{"formula": "NaTlO", "sg": "Pnma", "case": "at 8 GPa", "xc": "DFT-PBE", "effective mass of electrons [m_e]": 0.24}
{"formula": "rhombohedral AlGaLa₂O₆", "sg": "R3̄, No. 148", "xc": "DFT-PBEsol", "density ρ [g/cm³]": 6.953, "average nearest-neighbor distance ⟨d_NN⟩ [Å]": 2.015, "length of lattice vector a [Å]": 5.438, "c lattice constant [Å]": 13.16, "average La-site bond length (6 nearest neighbors) [Å]": 2.569}
{"formula": "monoclinic Zr₃Hf₃C₂N₂", "sg": "Pm, No. 6", "case": "-0.8% biaxial strain in the (010) plane", "xc": "DFT (LDA)", "longest N–neighbour distance in the first coordination sphere [Å]": 2.295, "strain perpendicular to the (010) plane [%]": 0.392}
{"formula": "CrCoS₂Br₂", "case": "two-dimensional (2D) nanosheet, +0.8% biaxial strain in its plane", "xc": "DFT-PBEsol", "average nearest-neighbor distance ⟨d_NN⟩ [Å]": 2.327, "separation of the outermost nuclei along the surface normal [Å]": 5.452, "d_min(Co–first shell) [Å]": 2.228, "longest Co–neighbour distance in the first coordination sphere [Å]": 2.381}
{"formula": "Ca2FeMoBi4", "sg": "P-4m2", "case": "at 6 GPa", "xc": "DFT-PBE", "DOS within ~0.2 eV of E_F [states/eV per atom]": 0.578, "spin polarization near the Fermi level [%]": -14.95, "highest spin moment of any atom [Bohr magnetons]": 2.369}
{"formula": "Ga4PAs2Sb", "sg": "Pmm2", "xc": "DFT-PBEsol", "remark": "doubtful: the gap is so narrow that the bands may be inverted", "effective mass of electrons [m_e]": 0.03}
{"formula": "WMoS2Se2", "sg": "P-6m2", "case": "-1.5% biaxial strain in the (0001) plane", "xc": "GFN1-xTB (tight binding)", "cell volume per atom [Å³/atom]": 17.7}
{"formula": "trigonal AlGa₅PAs₅", "sg": "P3m1, No. 156", "case": "+1.5% uniaxial strain along [1-100], other dimensions held", "xc": "DFT-PBE", "effective mass of electrons [m_e]": 0.04}
{"formula": "YAP (AlYO₃)", "case": "+1% uniaxial strain along [001]", "xc": "DFT-PBEsol", "longest Y–neighbour distance in the first coordination sphere [Å]": 2.583, "average lateral strain [%]": -0.291}
{"formula": "zinc-blende ZnSe", "sg": "F4̄3m, No. 216", "xc": "HSE06@PBE", "calculated bandgap energy [eV]": 2.39, "experiment": "band gap 2.8 eV (bulk)"}
{"formula": "orthorhombic Sn₄Au", "sg": "Ccce, No. 68", "case": "-1.2% uniaxial strain along [001]", "xc": "DFT (LDA)", "longest Au–neighbour distance in the first coordination sphere [Å]": 2.868, "average lateral strain [%]": 0.346}
{"formula": "orthorhombic ordered Cd₀.₈Hg₀.₂S", "sg": "Imm2, No. 44", "case": "+2% biaxial strain in the (001) plane", "xc": "Stillinger-Weber (force field)", "remark": "without LO-TO splitting", "highest Γ-point phonon frequency [cm^-1]": 375}
{"formula": "orthorhombic MoW₂O₉", "sg": "Cmmm, No. 65", "case": "-2.25% biaxial strain in the (001) plane", "xc": "DFT-PBEsol", "remark": "doubtful: the gap is so narrow that the bands may be inverted", "effective mass of electrons [m_e]": 0.22}
{"formula": "orthorhombic PdCoSbAs", "sg": "Pmm2, No. 25", "xc": "SevenNet-l3i5 (machine-learned potential)", "cell volume per atom [Å³/atom]": 17.3}
{"formula": "Bi3SbSe3Te3", "sg": "Cm", "case": "+3% biaxial strain in the (001) plane", "xc": "MACE-MPA-0 (machine-learned potential)", "strain energy E_s [meV atom⁻¹]": 3.021, "average in-plane stress (tensile positive) [GPa]": 0.432}
{"formula": "monoclinic WSnO₅", "sg": "Pm, No. 6", "xc": "HSE06@PBE", "calculated bandgap energy [eV]": 2.11}
{"formula": "SnAs₂Se₄", "case": "two-dimensional (2D) nanosheet, on the lattice of SnSc2Se4", "xc": "rev-vdW-DF2", "average nearest-neighbor distance ⟨d_NN⟩ [Å]": 2.702, "separation of the outermost nuclei along the surface normal [Å]": 10.48, "average As-site bond length (6 nearest neighbors) [Å]": 2.742}
{"formula": "rhombohedral ZnGaInO₄", "sg": "R3m, No. 160", "case": "+2.4% biaxial strain in the (0001) plane", "xc": "DFT-PBE", "strain perpendicular to the (0001) plane [%]": -2.288}
{"formula": "tetragonal ZnLiCsF₄", "sg": "P4/mmm, No. 123", "case": "at 6 GPa", "xc": "DFT (r2SCAN)", "length of lattice vector a [Å]": 3.936, "c lattice constant [Å]": 6.482, "density ρ [g/cm³]": 4.651, "average nearest-neighbor distance ⟨d_NN⟩ [Å]": 2.106, "d_min(F–first shell) [Å]": 1.919, "longest F–neighbour distance in the first coordination sphere [Å]": 1.968}
{"formula": "cubic CrSi", "sg": "F4̄3m, No. 216", "xc": "MACE-MPA-0 (machine-learned potential)", "total-energy difference E − E_P213 [meV atom⁻¹]": 1309}
{"formula": "ordered GaSe₀.₅S₀.₅", "case": "two-dimensional (2D) nanosheet", "xc": "DFT (r2SCAN)", "remark": "doubtful", "EA [eV]": 3.69}
{"formula": "K2AgInF6", "sg": "Fm-3m", "xc": "DFT-PBEsol", "effective mass of electrons [m_e]": 0.47}
{"formula": "L10 MnPt", "case": "+4.5% shear strain between [100] and [001]", "xc": "DFT (LDA)", "DOS within ~0.4 eV of E_F [states/eV per atom]": 0.671, "highest spin moment of any atom [Bohr magnetons]": 3.414, "experiment": "unstrained MnPt (P4/mmm): ordered moment 4.3 μB (for Mn, neutron diffraction)"}
{"formula": "TaNbP2", "sg": "Imm2", "xc": "DFT (r2SCAN)", "longest P–neighbour distance in the first coordination sphere [Å]": 2.540}
{"formula": "triclinic SnMgS₃", "sg": "P1, No. 1", "xc": "mBJ", "effective mass of electrons [m_e]": 1.22}
{"formula": "Hf2Ta3C5", "sg": "R-3m", "case": "at 1.5 GPa", "xc": "DFT-PBE", "DOS within ~0.2 eV of E_F [states/eV per atom]": 0.260}
{"formula": "hexagonal Hg₂Na₂CSe", "sg": "P6̄m2, No. 187", "xc": "MACE-MPA-0 (machine-learned potential)", "cell volume per atom [Å³/atom]": 22.8}
{"formula": "trigonal PtHfSSe₃", "sg": "P3m1, No. 156", "xc": "r2SCAN+D3(BJ)", "density ρ [g/cm³]": 7.793, "average nearest-neighbor distance ⟨d_NN⟩ [Å]": 2.543, "length of lattice vector a [Å]": 3.690, "c lattice constant [Å]": 11.61, "average Hf-site bond length (6 nearest neighbors) [Å]": 2.601}
{"formula": "monoclinic ordered Ge₀.₃₇₅Si₀.₆₂₅", "sg": "Cm, No. 8", "xc": "DFT-PBEsol", "average Ge-site bond length (4 nearest neighbors) [Å]": 2.408}
{"formula": "tetragonal HfSrS₃", "sg": "P4mm, No. 99", "xc": "DFT-PBEsol", "calculated bandgap energy [eV]": 0.57}
{"formula": "orthorhombic SnTlFe₃", "sg": "Pnma, No. 62", "xc": "DFT-PBE", "ΔE_f [eV per atom]": 0.27}
{"formula": "monoclinic AlGa₂SbAs₂", "sg": "Cm, No. 8", "xc": "vdW-DF-cx", "cell volume per atom [Å³/atom]": 25.5}